DFT results

With B2GP-PLYP-D3(BJ)//ωB97X-D3(BJ), we obtain for the loss of Br⁻ from IrOBr3 on gas-phase electron attachment to leave neutral IrOBr2 (remark: not checked against measurements) a reaction threshold energy from thermochemistry at 0 K of -1.30 eV.
Calculations on the gas-phase dissociative electron attachment e⁻ + GaEt → Ga + C2H5⁻ with r2SCAN-D4//ωB97X-D3(BJ) (remark: not checked against measurements) yield a reaction threshold energy from thermochemistry at 0 K of 2.65 eV.
Calculations on the gas-phase dissociative electron attachment e⁻ + B(CH2tBu)Cl2 → B(CH2tBu)Cl + Cl⁻ with r2SCAN-D4//ωB97X-D3(BJ) (remark: not checked against measurements) yield a reaction threshold energy from thermochemistry at 0 K of 1.42 eV.
With B2GP-PLYP-D3(BJ)//ωB97X-D3(BJ), we obtain for the gas-phase dissociative electron attachment e⁻ + GeH2I → GeH2 + I⁻ (remark: not checked against measurements) a reaction threshold energy from thermochemistry at 0 K of -1.02 eV.
With B2GP-PLYP-D3(BJ)//ωB97X-D3(BJ), we obtain for the gas-phase ion-pair formation e⁻ + SiMeCl3 → SiCl3⁻ + CH3⁺ + e⁻ (remark: not checked against measurements) a reaction threshold energy from thermochemistry at 0 K of 10.85 eV.
Calculations on the gas-phase dissociative ionization e⁻ + B(OH)3 → B(OH)2 + OH⁺ + 2 e⁻ with ωB97M-V//ωB97X-D3(BJ) (remark: not checked against measurements) yield a reaction threshold energy from thermochemistry at 0 K of 19.30 eV.
With r2SCAN-D4//ωB97X-D3(BJ), we obtain for the gas-phase dissociative ionization e⁻ + SeCl → Se⁺ + Cl + 2 e⁻ (remark: not checked against measurements) a reaction threshold energy from thermochemistry at 0 K of 12.63 eV.
With r2SCAN-D4//ωB97X-D3(BJ), we obtain for dissociative ionization of gaseous CoCl(OH) by electron impact to give CoCl + OH⁺ + 2 e⁻ (remark: not checked against measurements) a reaction threshold energy from thermochemistry at 0 K of 17.17 eV.
With r2SCAN-D4//ωB97X-D3(BJ), we obtain for the gas-phase dissociative electron attachment e⁻ + TiPhCl3 → TiCl3 + Ph⁻ (remark: not checked against measurements) a reaction threshold energy from thermochemistry at 0 K of 1.86 eV.
With ωB97M-V//ωB97X-D3(BJ), we obtain for the electron-induced dipolar dissociation of gaseous GaF2 into F⁻ and GaF⁺ (remark: not checked against measurements) a reaction threshold energy from thermochemistry at 0 K of 10.10 eV.
With PBE0-D3(BJ)//ωB97X-D3(BJ), we obtain for the gas-phase ion-pair formation e⁻ + Htriaz → triaz⁺ + H⁻ + e⁻ (parent molecule: 1,3-diisopropyltriazene, triaz: the neutral radical of the 1,3-diisopropyltriazenido ligand) (remark: not checked against measurements) a reaction threshold energy from thermochemistry at 0 K of 9.61 eV.
With PBE0-D3(BJ)//ωB97X-D3(BJ), we obtain for the gas-phase electron-impact dissociative ionization TiH + e⁻ → H⁺ + Ti + 2e⁻ (remark: not checked against measurements; a ground state's spin is unsure) a reaction threshold energy from thermochemistry at 0 K of 16.19 eV.
With CCSD(T)//ωB97X-D3(BJ), we obtain for the gas-phase dissociative electron attachment e⁻ + ScF2 → ScF + F⁻ (remark: not checked against measurements) a reaction threshold energy from thermochemistry at 0 K of 3.09 eV.
Calculations on the electron-induced dipolar dissociation of gaseous RuF3 into F⁻ and RuF2⁺ with B2GP-PLYP-D3(BJ)//ωB97X-D3(BJ) (remark: not checked against measurements) yield a reaction threshold energy from thermochemistry at 0 K of 10.15 eV.
Calculations on the gas-phase dissociative ionization e⁻ + SiH3(NCO) → SiH3 + NCO⁺ + 2 e⁻ with CCSD(T)//ωB97X-D3(BJ) (remark: not checked against measurements) yield a reaction threshold energy from thermochemistry at 0 K of 16.64 eV.
Calculations on the gas-phase dissociative electron attachment e⁻ + GaHMe2 → GaHMe⁻ + CH3 with ωB97M-V//ωB97X-D3(BJ) (remark: not checked against measurements) yield a reaction threshold energy from thermochemistry at 0 K of 2.20 eV.
With B2GP-PLYP-D3(BJ)//ωB97X-D3(BJ), we obtain for the gas-phase ion-pair formation e⁻ + RuO2F2 → RuOF2⁺ + O⁻ + e⁻ (remark: not checked against measurements; a ground state's spin is unsure) a reaction threshold energy from thermochemistry at 0 K of 13.44 eV.
Calculations on the gas-phase dissociative ionization e⁻ + ZrCl3(OPh) → ZrCl3⁺ + OPh + 2 e⁻ with PBE0-D3(BJ)//ωB97X-D3(BJ) (remark: not checked against measurements) yield a reaction threshold energy from thermochemistry at 0 K of 11.93 eV.
Calculations on the gas-phase ion-pair formation e⁻ + CF2=CFCH=CH2 → CH2CHCFCF⁺ (rearranged) + F⁻ + e⁻ (parent molecule: 1,1,2-trifluoro-1,3-butadiene) with PBE0-D3(BJ)//ωB97X-D3(BJ) (remark: not checked against measurements) yield a reaction threshold energy from thermochemistry at 0 K of 9.06 eV.
Calculations on the gas-phase dissociative ionization e⁻ + RuCpEt(CO) → RuCpEt⁺ + CO + 2 e⁻ with ωB97M-V//ωB97X-D3(BJ) (remark: not checked against measurements) yield a reaction threshold energy from thermochemistry at 0 K of 8.57 eV.
With PBE0-D3(BJ)//ωB97X-D3(BJ), we obtain for the gas-phase dissociative electron attachment e⁻ + RhMeCl2 → RhMeCl + Cl⁻ (remark: not checked against measurements; a ground state's spin is unsure) a reaction threshold energy from thermochemistry at 0 K of -0.48 eV.
With CCSD(T)//ωB97X-D3(BJ), we obtain for the Sc⁺ + OH⁻ ion-pair channel in electron collisions with gas-phase Sc(OH) (remark: not checked against measurements) a reaction threshold energy from thermochemistry at 0 K of 9.89 eV.
Calculations on the gas-phase dissociative electron attachment e⁻ + Mo(O)Et → MoEt⁻ + O with r2SCAN-D4//ωB97X-D3(BJ) (remark: not checked against measurements) yield a reaction threshold energy from thermochemistry at 0 K of 5.83 eV.
With ωB97M-V//ωB97X-D3(BJ), we obtain for the gas-phase dissociative electron attachment e⁻ + 1,3,5-C6H3F3 → C6H2F3⁻ (SMILES Fc1[c]c(F)cc(F)c1) + H (parent molecule: 1,3,5-trifluorobenzene) (remark: not checked against measurements) a reaction threshold energy from thermochemistry at 0 K of 2.44 eV.
Calculations on the gas-phase dissociative electron attachment e⁻ + Zr(OH)3 → Zr(OH)2 + OH⁻ with B2GP-PLYP-D3(BJ)//ωB97X-D3(BJ) (remark: not checked against measurements; a ground state's spin is unsure) yield a reaction threshold energy from thermochemistry at 0 K of 4.01 eV.
With CCSD(T)//ωB97X-D3(BJ), we obtain for dissociative ionization of gaseous RuCl(CO) by electron impact to give RuCl + CO⁺ + 2 e⁻ (remark: not checked against measurements; a ground state's spin is unsure) a reaction threshold energy from thermochemistry at 0 K of 15.92 eV.
With ωB97M-V//ωB97X-D3(BJ), we obtain for the electron-induced dipolar dissociation of gaseous TiF2(NH3) into F⁻ and TiF(NH3)⁺ (remark: not checked against measurements) a reaction threshold energy from thermochemistry at 0 K of 9.00 eV.
Calculations on the loss of Cl⁻ from SO2Cl on gas-phase electron attachment to leave neutral SO2 with PBE0-D3(BJ)//ωB97X-D3(BJ) (remark: not checked against measurements) yield a reaction threshold energy from thermochemistry at 0 K of -2.77 eV.
Calculations on the gas-phase EI fragmentation IrO2F2 + e⁻ → [IrOF2]⁺ + O + 2e⁻ with r2SCAN-D4//ωB97X-D3(BJ) (remark: not checked against measurements) yield a reaction threshold energy from thermochemistry at 0 K of 14.04 eV.
With ωB97M-V//ωB97X-D3(BJ), we obtain for the gas-phase dissociative electron attachment e⁻ + RhCp(CO)(CNMe) → RhCp(CO) + CNMe⁻ (as loosely held pieces) (CNMe: methyl isocyanide) (remark: not checked against measurements; a ground state's spin is unsure) a reaction threshold energy from thermochemistry at 0 K of 2.43 eV.
With B2GP-PLYP-D3(BJ)//ωB97X-D3(BJ), we obtain for the Br-loss channel forming SeO2⁻ in DEA to gaseous SeO2Br (remark: not checked against measurements) a reaction threshold energy from thermochemistry at 0 K of -1.77 eV.
With CCSD(T)//ωB97X-D3(BJ), we obtain for the F-loss channel forming SiFClBr⁻ in DEA to gaseous SiF2ClBr (remark: not checked against measurements) a reaction threshold energy from thermochemistry at 0 K of 3.86 eV.